Computed values

r2SCAN run on InGaZnO4 with an amorphous structure, Zn atom (bonded to 5 O; 2.81 Å from the defect) at an O vacancy holding two H (charge 0; as two H on metals; the missing O was bonded to 3 In and 1 Zn; nearest metals Zn at 1.9 Å, In at 2.2 Å, In at 2.2 Å, In at 2.3 Å and Zn at 3.0 Å) (remark: such values missed their lab check; a learned potential made the glass) finished: ⁶⁷Zn NQCC (C_Q) = 23.7 MHz, η (EFG) = 0.50
LAK on r2SCAN geometries run on amorphous In-Ga-Zn oxide (In:Ga:Zn = 1:3:2), Zn atom (bonded to 5 O; 2.52 Å from the defect) at interstitial H (charge +1; as a hydroxyl; nearest metals Ga at 2.4 Å, Zn at 2.5 Å, Zn at 2.8 Å, Zn at 2.9 Å and Zn at 2.9 Å) (remark: such values missed their lab check; a learned potential made the glass) finished: ⁶⁷Zn NQCC (C_Q) = -5.3 MHz
r2SCAN with semicore states run on In-Zn-O in the amorphous phase (In:Zn at. ratio 1:3), Zn atom (bonded to 5 O at 2.01 to 2.20 Å), pristine, quenched model 3 (remark: such values missed their lab check; a learned potential made the glass) finished: ⁶⁷Zn NQCC (C_Q) = 13.1 MHz
HSE06 on r2SCAN geometries run on amorphous In-Ga-Zn oxide (In:Ga:Zn = 2:1:1), Zn atom (bonded to 4 O; 3.51 Å from the defect) at an O vacancy holding one H (charge -1; as H on metal; the missing O was bonded to 1 In, 1 Ga and 2 Zn; nearest metals In at 1.8 Å, Zn at 2.0 Å, Zn at 2.3 Å, Ga at 2.7 Å and Ga at 3.5 Å) (remark: such values missed their lab check; a learned potential made the glass; it may ionize in a larger cell; metals trap two of the electrons, and in HSE06 such forms are almost never as stable as charge +1) finished: ⁶⁷Zn NQCC (C_Q) = 23.1 MHz